CsSnSb [P63mc]
functional: HSE06
lattice constant a: 4.485 Å
lattice constant c: 14.33 Å
density: 4.967 g/cm³
mean distance to the nearest neighbour: 3.224 Å
shortest distance between two atoms: 2.932 Å

Mg3Gd2Ni2 [Cmmm]
functional: PBEsol
lattice constant a: 3.870 Å
lattice constant b: 20.93 Å
lattice constant c: 3.664 Å
density: 5.647 g/cm³
mean distance to the nearest neighbour: 2.743 Å
shortest distance between two atoms: 2.475 Å

stannic selenide [C2/m]
functional: r2SCAN+D3(BJ)
lattice constant a: 6.625 Å
lattice constant b: 3.829 Å
lattice constant c: 18.77 Å
density: 5.829 g/cm³
mean distance to the nearest neighbour: 2.712 Å
mean distance from Se to its 3 nearest neighbours: 2.713 Å
lab value: SnSe2 (trigonal, P-3m1): density = 6.01 g/cm³

GaCo3C [Pm-3m], Ga-site Al, 1 out of 7
functional: r²SCAN
lattice constant a: 3.694 Å
mean distance from the doped site to its 12 nearest neighbours: 2.604 Å
change in volume per atom: -0.105 %

ordered Hf2Se0.5S0.5 [P-6m2]
functional: r²SCAN
lattice constant a: 3.410 Å
lattice constant c: 11.98 Å

Zn5Au2Pd [C2/m]
functional: r²SCAN
lattice constant a: 5.885 Å
lattice constant b: 5.876 Å
lattice constant c: 7.458 Å

PtRhV6 [Pm-3]
functional: r²SCAN
lattice constant a: 4.765 Å

Al2Pt7CaBa2 [C2/m], Al-site Cd, 1 out of 6
functional: r²SCAN
lattice constant a: 9.763 Å
lattice constant b: 5.641 Å
lattice constant c: 9.265 Å
mean distance from the doped site to its 6 nearest neighbours: 2.650 Å
change in volume per atom: 0.979 %